First-principles data

crystal & case & functional & remark & ⁷¹Ga quadrupole coupling C_Q (eQV_zz/h) [MHz] \\
\hline
amorphous InGaZnO4 & Ga atom (bonded to 4 O at 1.82 to 1.87 Å), defect-free, quenched sample 8 & HSE06 on r²SCAN geometries & such values missed their lab check; a learned potential made the glass & 13.7 \\